According to r2SCAN on HSE06 geometries, a vacancy–antimony defect pair (V_Sn–Sb_Sn) in rutile stannic oxide (charge -2, spin 1/2, about C1 symmetry, nucleus: Sn with 6 O at 2.06 to 2.07 Å, 3.56 Å from the atom with the most spin) (remark: not fully relaxed; the isotropic part lacks core polarization) has an a_iso(¹¹⁹Sn) of 35.1 MHz and an A_dip(¹¹⁹Sn) (A∥ = A_iso + 2A_dip) of -1.04 MHz.